1. Pb2SnCd2Te5 (space group R3m): PW91 energy of formation -0.34 eV per atom
2. GaS (space group F-43m): PBE+D3(BJ) energy of formation -0.27 eV per atom [experiment: GaS (P63/mmc): formation enthalpy -50 kcal/mol (298 K)]
3. LaCo2B2 (space group I4/mmm): GGA-PBEsol energy of formation -0.51 eV per atom
4. GeSi5N8 (space group Pm): PET-OMat-S (machine-learned potential) energy of formation -0.97 eV per atom
5. Zn3In2S6 (space group P3m1): PBE+D3(BJ) energy of formation -0.73 eV per atom
6. In4Ga3P6As (space group R3m): LAK (remark: doubtful: it includes the strain energy of another functional's geometry) energy of formation -0.45 eV per atom
7. CuGa5Se8 (space group F-43m): SevenNet-l3i5 (machine-learned potential) energy of formation -0.43 eV per atom
8. Pt3Se4Te2 (space group P-3m1): SCAN (remark: doubtful: it includes the strain energy of another functional's geometry) energy of formation -0.46 eV per atom
9. ordered PdGe0.5Si0.5 (space group P4mm): GGA-PBEsol energy of formation -0.51 eV per atom
10. Mg2AuAg (space group Fm-3m): GGA-PBEsol energy of formation -0.45 eV per atom
11. YbPd2Pb2 (space group I4/mmm): GGA-PBEsol energy of formation -0.38 eV per atom
12. B2AsSb (space group R3m): LAK (remark: doubtful: it includes the strain energy of another functional's geometry) energy of formation 0.20 eV per atom
13. MgHg2S3 (space group Pmn21): GGA-PBE (remark: doubtful: it includes the strain energy of another functional's geometry) energy of formation -0.59 eV per atom
14. LaGdV2O6 (space group P4/mmm): GGA-PBE (remark: not the ground state) energy of formation -2.79 eV per atom
15. Pb4C3Ge (space group Amm2): GGA-PBEsol energy of formation 1.31 eV per atom
16. Sc2InGaO6 (space group P-3m1): PW91 (remark: doubtful: it includes the strain energy of another functional's geometry) energy of formation -2.51 eV per atom
17. AgCuCoSn (space group F-43m): MACE-MPA-0 (machine-learned potential) energy of formation 0.20 eV per atom
18. SbGaAl2N4 (space group P3m1): PET-OMat-S (machine-learned potential) energy of formation -0.58 eV per atom
19. GeSi3C3Sn (space group P3m1): PBE+D3(BJ) energy of formation 0.34 eV per atom
20. AlGa3O6 (space group Cm): GGA-PBEsol energy of formation -2.15 eV per atom
21. WSSe (space group P-3m1): MACE-MPA-0 (machine-learned potential) (remark: doubtful: it includes the strain energy of another functional's geometry) energy of formation -0.65 eV per atom
22. Ge2C (space group P3m1): GGA-PBEsol energy of formation 0.45 eV per atom
23. Sc6GaAlC2 (space group P4/mmm): PET-OMat-S (machine-learned potential) energy of formation -0.65 eV per atom
24. Sn2Ge5Si5 (space group P3m1): LDA energy of formation 0.09 eV per atom
25. Sr2ZrTiO6 (space group P4mm): RPBE (remark: doubtful: it includes the strain energy of another functional's geometry) energy of formation -2.98 eV per atom
26. ZrReS2Te2 (space group P-6m2): PBE+D3(BJ) energy of formation -0.69 eV per atom
27. RbNi4In6 (space group P-6m2): GGA-PBEsol energy of formation -0.06 eV per atom
28. Ge2HfZrO6 (space group P4/mmm): GGA-PBEsol energy of formation -2.18 eV per atom
29. InGaAsSb (space group Pmm2): r2SCAN+rVV10 (remark: doubtful: it includes the strain energy of another functional's geometry) energy of formation -0.25 eV per atom
30. Pb3Sc2O5F2 (space group I4/mmm): GGA-PBEsol energy of formation -2.42 eV per atom
31. Co2Ni2GeSi3 (space group Pm): GGA-PBEsol energy of formation -0.55 eV per atom
32. MoMn2Ni (space group R-3m): GGA-PBE energy of formation 0.08 eV per atom